Calculated properties

When monoclinic Al3GaBP5 [No. 8] (uniaxial [001] strain of +2%) is calculated with r2SCAN, the calculated E_gap is 1.41 eV.

We ran r2SCAN on V2MoSe4Te2 [P3m1] and found that its calculated E_gap is 0.00 eV.

When cubic Rb2LiAlH6 [No. 225] is calculated with r2SCAN, the mean atomic volume is 13.1 Å³ per atom.

We ran r2SCAN on tetragonal Mo2Si [No. 140] and found that its calculated density is 8.420 g/cm³, its nearest-neighbor distance averaged over all atoms is 2.523 Å, its a is 5.937 Å, its cell length c is 4.923 Å and its mean distance d_avg of the 5 nearest atoms from the Mo site is 2.573 Å.

When monoclinic Nb4Co3Ni3Ti2 [No. 6] is calculated with r2SCAN, the ΔHf is -0.19 eV/atom.

When BeCd6Te7 [R3] is calculated with HSEsol, the calculated minimum vertical band gap is 1.810 eV.

When rhombohedral ordered Zr0.5Hf0.5O2 [No. 166] is calculated with r2SCAN, the calculated E_gap is 3.98 eV.

We ran rev-vdW-DF2 on trigonal MnCr2O8 [No. 147] (parallel spin configuration) and found that its magnetic moment is 0.27 μ_B/atom.

We ran r2SCAN on orthorhombic BaCuSO [No. 47] (uniaxial [001] strain of +0.75%) and found that its longest S bond length in the first coordination shell is 2.177 Å.

We ran AM05 on In2NP [P3m1] (P3m1 order with 38% unlike pairs) (remark: doubtful: it includes the strain energy of another functional's geometry) and found that its configurational energy relative to the ordered P3m1 structure containing 25% unlike pairs is 7.926 meV/atom.

We ran r2SCAN on cubic LuCu7O12 [No. 204] and found that its electronic density of states near the Fermi level (within about 0.4 eV) is 0.373 states/eV per atom.

When tetragonal VNbWRu3 [No. 99] (ε_biax = +1.6% in the (001) plane) is calculated with HSE06, the calculated E_gap is 0.00 eV.

We ran SG4 on monoclinic In4BAs3Sb2 [No. 8] and found that its mean atomic volume is 26.8 Å³ per atom.

When trigonal HfAlCN [No. 156] is calculated with r2SCAN, the mean atomic volume is 11.1 Å³ per atom.

We ran LDA on CaCdOS [P63mc] (+1.5% uniaxial strain along [0001], other dimensions held) and found that its CBM effective mass is 0.24 m₀.

When hexagonal Rh3Ir [No. 194] is calculated with r2SCAN-L, the electronic density of states near the Fermi level (within about 0.2 eV) is 1.537 states/eV per atom.

When hexagonal LaSH [No. 187] is calculated with r2SCAN, the ΔHf is -1.82 eV/atom.

We ran PBEsol on monoclinic tantalum diarsenide [No. 12] (ε_biax = +1% in the (001) plane) and found that its mean atomic volume is 17.9 Å³ per atom.

When AlB2-type niobium diboride [No. 191] ([1-100]–[11-20] shear strain: +2.25%) is calculated with SCAN, the calculated E_gap is 0.00 eV. As measured, unstrained NbB2 (AlB2 type, P6/mmm) has a band gap of 0 eV (a metal, no gap).

When Zr2PtPd3Si4 [P-4m2] is calculated with AM05, the ΔHf is -0.85 eV/atom.

We ran PBEsol+DMFT on orthorhombic FeCu3 [No. 63] and found that its largest screened d-shell local moment in the paramagnetic phase is 2.454 μB and its largest instantaneous d-electron local moment is 2.640 μB.

We ran PBEsol on tetragonal Ac2HfN2S2 [No. 139] and found that its ΔHf is -2.01 eV/atom.

We ran r2SCAN on monoclinic Zr2PtNiSi4 [No. 6] and found that its a is 6.039 Å, its unit-cell parameter b is 3.055 Å, its cell length c is 6.882 Å, its calculated density is 7.173 g/cm³, its nearest-neighbor distance averaged over all atoms is 2.496 Å and its β (conventional cell) is 90.21 degrees.

We ran PBEsol on tetragonal Fe5PtCoNi3 [No. 99] and found that its magnetic moment is 1.69 μ_B/atom.